{"formula": "first transition state in the aqueous cleavage of the Si-Si bond of SiH3-SiH3 (a cluster model of silicon) by HF", "case": "6 further explicit waters, etchant at 1 mol/L, associative path; at this point: Si-F forms", "xc": "B3LYP-D4/C-PCM", "Si-Si distance (bond to the leaving group) [Å]": 2.338, "magnitude of the imaginary frequency [cm-1]": 86, "Si-F distance (forming bond) [Å]": 2.251, "angle between the forming bond and the bond to the leaving group [degrees]": 77}